Calculated properties

decomposition of surface-bound CH3OH to surface-bound CH2OH and hydrogen adatom on Mo(110) by r2SCAN+rVV10//rev-vdW-DF2 (remark: the same calculation in rev-vdW-DF2 missed its lab check) => Ea from the adsorbed reactant 0.72 eV, apparent activation barrier, referenced to the gas-phase reactant -0.25 eV
the reaction SiCl2CH3* → CH3* + SiCl2* on Cu(111) by optB88-vdW//rev-vdW-DF2 (remark: the same calculation in rev-vdW-DF2 missed its lab check) => Ea from the adsorbed reactant 1.32 eV
reaction Me-amd* → CH3NC(CH3)NCH2* + H* on Al-terminated θ-CuAl2(001), Me-amd: N,N'-dimethylacetamidinate by rev-vdW-DF2 (remark: this method missed its lab check) => Ea from the adsorbed reactant 1.07 eV
the reaction CCHCHCHCC* → CCHCCHCC* + H* on Ru(10-15) by rev-vdW-DF2 (remark: this method missed its lab check; the barrier may be far too high, as the path may not begin at the reactant's lowest pose) => Ea from the adsorbed reactant 1.48 eV
dissociation of adsorbed AlHCl into adsorbed AlH and an adsorbed Cl atom on Al-terminated γ-TiAl(110) by r2SCAN+rVV10//rev-vdW-DF2 (remark: the same calculation in rev-vdW-DF2 missed its lab check; the slab's lower magnetic state isn't used) => Ea from the adsorbed reactant 0.34 eV
surface reaction Si2H6_ad → SiH3SiH2_ad + H_ad on Si-terminated MoSi2(112) (tetragonal phase) in the presence of 19.4 coadsorbed Mo per nm², simulation cell of 1.24 nm² in the surface plane by RPBE//rev-vdW-DF2 (remark: the surface itself rearranges; the layer rearranges into a lower form than its reference; an adsorbed state may be short-lived; it may split as it lands; only an estimate, as no saddle converged) => Ea from the adsorbed reactant 0.05 eV
splitting of adsorbed O2 into 2 adsorbed oxygen atoms on the rhodium (111) surface bearing 1.9 acetylacetonate groups per square nanometer, 1.57 nm² cell, acac: acetylacetonate by r2SCAN+rVV10//rev-vdW-DF2 (remark: the same calculation in rev-vdW-DF2 missed its lab check on clean surfaces' barriers; the slab's lower magnetic state isn't used) => Ea from the adsorbed reactant 0.17 eV, reverse activation barrier from the separately adsorbed products 2.88 eV
SiH2Cl2* ⟶ SiHCl2* + H* at the Si-terminated (011) facet of RhSi (MnP structure type, lattice constants b < a < c) by r2SCAN+rVV10//rev-vdW-DF2 (remark: the same calculation in rev-vdW-DF2 missed its lab check; the top lies below the separated reactants or products) => Ea from the adsorbed reactant -0.02 eV, apparent activation barrier, referenced to the gas-phase reactant -0.54 eV
elementary step Mo(NH2)F4* → MoF4* + NH2* on the Mo/N termination of β-Mo2N(001) by RPBE//rev-vdW-DF2 (remark: the program warned about an electronic state) => Ea from the adsorbed reactant 1.06 eV
the reaction SiCl3N(CH3)2* → SiCl2N(CH3)2* + Cl* on Si-terminated NbSi2(10-12) by RPBE//rev-vdW-DF2 (remark: the reactant is unbound in this method, so this means little) => Ea from the adsorbed reactant 0.91 eV
SiH3I* → SiH2I* + H* step on the Si-terminated PtSi(011) slab (axes b < a < c) by r2SCAN+rVV10//rev-vdW-DF2 (remark: the same calculation in rev-vdW-DF2 missed its lab check) => Ea from the adsorbed reactant 0.38 eV, apparent activation barrier, referenced to the gas-phase reactant -0.16 eV
the reaction tmm* → CH2C(CH)CH2* + H* on Al-terminated RuAl(100), tmm: trimethylenemethane by optB88-vdW//rev-vdW-DF2 (remark: the same calculation in rev-vdW-DF2 missed its lab check) => Ea from the adsorbed reactant 1.64 eV